Calculations on an individual N atom on the (110) surface of Cu with r2SCAN+rVV10 (remark: not checked against measurements) yield an adatom adsorption energy E_ads (gas-phase atom as zero, negative if bound) of -4.092 eV.
Calculations on a single Ir atom adsorbed on the Ru(0001) surface at a biaxial tensile strain of 3% with DFT-PBEsol (remark: the same calculation in r2SCAN+rVV10 missed its lab check on metal adatoms) yield an adatom adsorption energy E_ads (gas-phase atom as zero, negative if bound) of -7.243 eV.
Calculations on a single adatom of Cu on the W(110) substrate capped with one pseudomorphic Mo layer with DFT-PBEsol (remark: the same calculation in r2SCAN+rVV10 missed its lab check on metal adatoms; the added element's arrangement is assumed) yield an adatom adsorption energy E_ads (gas-phase atom as zero, negative if bound) of -3.707 eV.